Calculated properties

Formula, Space group, Case, Functional, Result
Ac4Ra3O9, "R3, rhombohedral", -, DFT (r2SCAN), ρ_calc 8.17 g/cc; formation energy ΔEcp relative to the most competing phases 54 meV per atom; cohesive energy (E_coh) 5.88 eV/atom
ZnSr2F6, "Ccce, orthorhombic", -, DFT (r2SCAN), average volume per atom 14.9 Å^3/atom
YLu2ON2, "Immm, orthorhombic", (130) surface plane, DFT-PBE, work function 2.00 eV
CsGaCl4, Pnma, -, DFT (r2SCAN), heat of formation -1.79 eV/atom
In2Te3, "Cc, monoclinic", Sb-for-Te substitution (SbTe), "the study of a defect (r2SCAN, against HSE06's band edges)", "defect formation energy E_f (EF at midgap, most favorable chemical potentials) 0.57 eV"
RuSb, "Pnma, orthorhombic", -, DFT (r2SCAN), magnetic moment 0.00 Bohr magnetons per atom
Ba2KBr5, "P2_1/c, monoclinic", -, "r2SCAN+U, at the ground state's structure", estimated depth of the Eu²⁺ 5d level below the conduction band minimum 0.81 eV
SnPbTe2, "R-3m, rhombohedral", -, r2SCAN+rVV10, average volume per atom 33.0 Å^3/atom